Within PBEsol on r2SCAN geometries, one impact of a neutral 15 eV Ar atom on bare GaN(10-10) surface (incident along the normal, on a line that passes 1.79 Å from N at the top and 1.80 Å from Ga 0.3 Å below the top, slab at 0 K, at the moment of the greatest force on the projectile) (remark: not checked against measurements; one trajectory, not a mean) is found to have a PE vs. resting slab + distant projectile of 9.40 eV.